Pt at the (10-11)[1-210] symmetric tilt grain boundary in hcp Ru, one solute atom per 0.66 nm² by RPBE (remark: the same calculation in r2SCAN missed its lab check) -> segregation energy from a substitutional site in bulk Ru (negative if bound) (most stable site) -0.06 eV